{"formula": "[Ni(C3H4N2)2(H2O)4]²⁺(aq)", "case": "octahedral, triplet, ligand bound by 2 ring N, protonated at ring N ×2; ligand, in any protonation state: imidazole", "xc": "ωB97M-V/SMD//B3LYP-D4 with no outer waters", "IAO partial charge of Ni [e]": 1.37, "mean intrinsic atomic orbital charge per imidazole ligand [e]": 0.14, "mean IAO charge of the aqua ligands [e]": 0.09, "partial charge on the most positive H atom from intrinsic atomic orbital analysis [e]": 0.431, "unpaired spin population on the Ni atom": 1.76}
{"formula": "aqueous [NiBr(H2O)5]⁺ ion", "case": "octahedral, triplet", "xc": "ωB97M-V/SMD//B3LYP-D4 with no outer waters", "IAO partial charge of Ni [e]": 1.35, "IAO charge on the Br ligand [e]": -0.78, "mean IAO charge of the aqua ligands [e]": 0.09, "partial charge on the most positive H atom from intrinsic atomic orbital analysis [e]": 0.434, "unpaired spin population on the Ni atom": 1.76}